Within PBEsol, a neutral Ba vacancy (site 1 of 2) in Ba4MnTaO8 (Cmmm) (28-atom cell) (remark: doubtful: the cell isn't fully relaxed) is found to have a total spin magnetic moment of the cell of 6.001 μ_B and a largest local magnetic moment (spin contribution) of 2.618 μ_B.

Zirconium at the barium position (4-fold site) in palmierite-type Ba₃Nb₂O₈ (1/6 substitution) was studied in EV93 (remark: doubtful), where its total spin magnetic moment of the cell equals 2.01 μ_B.

Bismuth at the titanium position in Sc₂MnTiO₆ (R3) (1/4 substitution) was studied in r²SCAN+rVV10, where its total spin magnetic moment of the cell equals 19 μ_B and its largest local magnetic moment (spin contribution) equals 4.192 μ_B.

Rhodium at the germanium position in pyrite-type GeN₂ (1/16 substitution) was studied in r2SCAN (remark: doubtful: the moment doesn't fit the electron count, so bands are partly filled on this k-mesh), where its total spin magnetic moment of the cell equals 0.893 μ_B and its largest local magnetic moment (spin contribution) equals 0.231 μ_B.

Within PBEsol, nitrogen at the sulfur position (site 4 of 4) in K₄PdP₂S₈ (P1̄) (1/16 substitution) is found to have a total spin magnetic moment of the cell of 1 μ_B and a largest local magnetic moment (spin contribution) of 0.371 μ_B.

Within PBEsol, a neutral Ni interstitial in Fr2KNiF6 (I4/mmm) (30-atom cell) (remark: doubtful: the moment doesn't fit the electron count, so bands are partly filled on this k-mesh) is found to have a total spin magnetic moment of the cell of 6.382 μ_B and a largest local magnetic moment (spin contribution) of 1.696 μ_B.

Gallium at the silicon position in thortveitite-type indium disilicate (1/8 substitution) was studied in r2SCAN, where its total spin magnetic moment of the cell equals 1 μ_B and its largest local magnetic moment (spin contribution) equals 0.370 μ_B.

Tungsten at the zirconium position in cubic zirconium vanadate (Pa3̄) (1/4 substitution) was studied in N12-SX (remark: doubtful: differences from other cells or methods may come from unequal k-meshes, smearings or other settings), where its total spin magnetic moment of the cell equals 2 μ_B and its largest local magnetic moment (spin contribution) equals 0.532 μ_B.